Calculated properties

Ba₃ScRu₂O₉ [No. 164] by HSE06 -> maximum local spin moment 1.970 Bohr magnetons
Ba₄IrO₆ [No. 167] by LDA -> maximum local spin moment 0.494 Bohr magnetons
Cr₂GeN [No. 194] by HSE06 -> maximum local spin moment 2.982 Bohr magnetons
Cs₂CaMn₂Te₄ [No. 12], (010)-plane biaxial strain: +0.8% by r²SCAN -> maximum local spin moment 4.315 Bohr magnetons, E(ε) − E(0) 0.469 meV atom⁻¹, average in-plane stress (tensile positive) 0.301 GPa